| formula | symmetry | functional | film k at 365 nm | real part of the film's complex refractive index at 365 nm |
|---|---|---|---|---|
| tetragonal Hf4Ni4GaGe2Sb | I-42m | r²SCAN with the gap of HSE06, with independent particles | 2.48 | 4.25 |
| Rh3Ir5Sb8Se6S2 | R3 | r²SCAN with the gap of HSE06, with independent particles | 2.48 | 3.98 |
| La2Te5 | Cmcm | r²SCAN+rVV10, with independent particles | 1.54 | 2.91 |
| tetragonal Sc2SiSe | I41/amd | r²SCAN+rVV10, with independent particles | 2.05 | 2.42 |
| tetragonal Cu2MgO4 | I41/a | r²SCAN with the gap of HSE06, with independent particles | 1.69 | 3.87 |
| Co4RuBe20Al4Si | R3m | r²SCAN with the gap of HSE06, with independent particles | 2.44 | 4.04 |
| hexagonal Ba5Sb3 | P63/mcm | r²SCAN with the gap of HSE06, with independent particles | 1.85 | 2.55 |
| trigonal W4Re3CN2 | P3m1 | r²SCAN, with independent particles | 2.54 | 4.20 |
| tetragonal YCu2O4 | I41/a | r²SCAN+U with the gap of HSE06, with independent particles | 0.77 | 2.91 |
| GaAlBi2 | P-4m2 | r²SCAN, with independent particles | 2.86 | 3.97 |
| cubic Zr4Ru7As6 | Im-3m | r²SCAN, with independent particles | 3.30 | 3.37 |
| cubic ThRu3C | Pm-3m | r²SCAN+rVV10, with independent particles | 2.04 | 3.82 |
| hexagonal Pb3Se2S | P63/mmc | r²SCAN+rVV10 with the gap of HSE06, with independent particles | 3.81 | 3.84 |
| orthorhombic Zr6Re2Os | Cmcm | r²SCAN, with independent particles | 3.34 | 3.28 |
| monoclinic RuIr4Te6Se4 | C2/m | r²SCAN+rVV10 with the gap of HSE06, with independent particles | 2.41 | 3.91 |
| monoclinic CuRuSe4 | P21/c | r²SCAN, with independent particles | 2.16 | 3.06 |
| W5NiIr4 | P21/m | r²SCAN, with independent particles | 3.43 | 3.87 |
| orthorhombic Sr8Au3Si12 | Cmm2 | r²SCAN, with independent particles | 2.28 | 2.85 |
| orthorhombic TiMo3N4 | Fmm2 | r²SCAN, with independent particles | 2.43 | 4.01 |
| cubic FeBe4Si | F-43m | r²SCAN with the gap of HSE06, with independent particles | 2.22 | 4.52 |
| tetragonal rhodium vanadate (RhVO4) | P43 | r²SCAN+U with the gap of HSE06, with independent particles | 1.89 | 2.63 |
| tetragonal Ta8WRe3Au12 | P4mm | r²SCAN, with independent particles | 2.57 | 2.56 |
| monoclinic NaLaAl4Si4 | P2/m | r²SCAN, with independent particles | 3.05 | 3.26 |
| tetragonal PrW2Si2C | P4/mmm | r²SCAN, with independent particles | 2.65 | 3.20 |
| RhSbAs | P21/c | r²SCAN+rVV10 with the gap of HSE06, with independent particles | 3.22 | 4.06 |
| Sc3Ru4Sn | P4/mmm | r²SCAN, with independent particles | 2.58 | 3.52 |
| 3R-tantalum(IV) sulfide | - | r²SCAN, with independent particles | 0.87 | 3.44 |
| ScAuSi | F-43m | r²SCAN with the gap of HSE06, with independent particles | 3.04 | 3.38 |
| rhombohedral IrSiTe3 | R-3 | r²SCAN with the gap of HSE06, with independent particles | 2.14 | 3.93 |
| orthorhombic ScWB3 | Cmcm | r²SCAN, with independent particles | 2.12 | 2.87 |
| triclinic Zr11VO24 | P1 | r²SCAN+U with the gap of HSE06, with independent particles | 0.01 | 2.21 |
| Ca6Al4Sb7As | Pm | r²SCAN with the gap of HSE06, with independent particles | 2.40 | 4.07 |